First-principles data

Task: estimate the r2SCAN+U result for V3OF5 [C2/m, No. 12] (remark: may be too low, without LO-TO splitting).
Answer: highest phonon frequency 532 cm-1